DFT results

PBEsol run on Pb6SSe2Te3 (space group C2/m, #12), ε_biax = +2.4% in the (001) plane finished: volume = 31.0 Å³ per atom
rVV10 run on Sn3PtTe8 (space group P-3m1, #164) finished: formation energy = -0.17 eV per atom